Computed values

At the r²SCAN+rVV10 level, the reaction HfCl4 → HfCl3* + Cl* (dissociative adsorption) on bare Al(111) surface (1.10 nm² cell) shows a d(Hf–Cl) at the TS (bond cleaved) of 3.76 Å and a lower bound on the TS imaginary frequency of 15 cm^-1.

According to HSE06-D3(BJ)//r²SCAN+rVV10, the reaction [C4H10O3P]H* + HfCl4 → [C4H10O3P]HfCl3* + HCl at a full inhibitor layer of butylphosphonic acid (bound by BuPO3H2 + OH* → PC4H10O3* + H2O; 3.4 per nm²) on amorphous TiO₂ film surface with an areal OH density of 4.1/nm² (1.46 nm² cell) (remark: not checked against measurements; an unconfirmed saddle; one patch of a glass that a learned potential made) has an ETS relative to the separated reactants of -0.77 eV and a transition-state energy relative to the adsorbed state of 0.90 eV.

According to harmonic transition-state theory on r²SCAN+rVV10//rev-vdW-DF2, Mo(OH)(ads) + H(ads) → Mo(ads) + H₂O(ads) on Si-terminated Mo₅Si₃(110) (remark: the same calculation in rev-vdW-DF2 missed its lab check on barriers; probably too high; only an estimate, as no saddle converged) has a log10 of the forward rate constant in site⁻¹ s⁻¹ at 200 °C and unit coverages of -7.7, a log10 of the forward rate constant in site⁻¹ s⁻¹ at 300 °C and unit coverages of -3.8, a log10 of the forward rate constant in site⁻¹ s⁻¹ at 400 °C and unit coverages of -1.2 and a base-10 logarithm of the per-site reverse rate constant in s⁻¹ at 300 °C and unit coverages of 13.1.

At the rev-vdW-DF2 level, hydrogen loss from adsorbed CH₃NH₂ (CH₃NH₂* → CH₂NH₂* + H*) on the Ni/Si-terminated NiSi(010) slab with bulk axes b < a < c shows a stretched C-H bond length in the TS geometry (bond breaking) of 1.60 Å, an abs(ν_imag) at the TS, rigid slab of 969 cm^-1, a q_Bader(ads) at the TS of -0.26 e and a ZPE difference between transition state and initial state of -0.16 eV.

According to GGA-PBEsol, the step along [1-12] on the (110) surface of Cu [Fm-3m] (unreconstructed, one layer high, from the vicinal (5 3 -1) surface with terraces 4.1 Å wide) (remark: the same calculation in r2SCAN+rVV10 missed its lab check) has a step formation energy E_step per unit cell along the step of 172 meV and a ledge energy per unit length of 39.3 meV/Å.

According to RPBE, Sb on Au's site in Au [Fm-3m] (remark: the same calculation in PBEsol missed its lab check) has an isotropic elastic dipole (positive for lattice expansion) of 5.6 eV.

According to HSE, B in an interstitial position in ordered Hf₀.₅Zr₀.₅O₂ [Cmmm] (remark: a lower state may be missing; the carriers may be the host's own; a charge may not be stable; a further charge may be stable; this method missed its lab check) has a lowest value of q among the stable charge states of -5 e.

According to optB88-vdW//rev-vdW-DF2, an adlayer of RuCp on Ru/Si-terminated CsCl-type RuSi(110) (1.7 nm² cell) (remark: not checked against measurements) has a ΔEf per adsorbate at 4.1 nm^-2 vs. Ru(s), CH₄(g), H₂(g), mean of 5.57 eV.